Cs2PdCuCl6 (I4/mmm), I substituting for Cl (next to 1 Cu), 1 in 24
functional: PBEsol
density of states within about 0.4 eV of the Fermi level: 0.237 states/eV per atom

Na2B2Se7 (P-1), neutral B vacancy, 44-atom cell
functional: PBEsol
remark: doubtful
theoretical widest gap near the Fermi level: 0.638 eV

Ba2SnBi2 (Immm), (001) surface, 15.3 Å film
functional: mBEEF
theoretical band gap: 0.00 eV

V2W (P63/mmc)
functional: PBEsol
lowest optical phonon at the zone centre (negative if imaginary): 98.39 cm⁻¹

Zr<sub>4</sub>NbN<sub>4</sub> (I4/m)
functional: PBEsol+DMFT
largest lasting moment of a d shell in the paramagnet: 0.148 μB
largest instantaneous moment of a d shell: 1.663 μB

Ga4SnSb2S (Fmm2)
functional: PBEsol
volume: 26.7 Å³/atom

CuAl<sub>4</sub>(0001) surface (R-3m), t<sub>film</sub> = 11.1 Å
functional: r2SCAN+D3(BJ)
surface energy: 1.06 J/m2

YHSe<sub>2</sub> (P2<sub>1</sub>/m), 2D slab, 1L nanosheet
functional: HSE06+D3
ionization energy: 6.58 eV

GeSi<sub>7</sub> (P-4m2), neutral Ge<sub>i</sub>, germanium-rich, 64 atoms/cell
functional: LDA
remark: doubtful: it includes the strain energy of another functional's geometry
formation energy: 3.44 eV

MoAl<sub>5</sub> (R-3c)
functional: PBEsol+DMFT
largest lasting moment of a d shell in the paramagnet: 0.035 μB
largest instantaneous moment of a d shell: 1.726 μB

HfZrIr<sub>6</sub> (P4/mmm), substitutional vanadium on the Zr site, substituted fraction x = 1/4
functional: HSE06
remark: doubtful: it includes the strain energy of another functional's geometry
substitution energy: 1.33 eV

NiCu<sub>2</sub>Al (R3m)
functional: HISS
theoretical band gap: 0.00 eV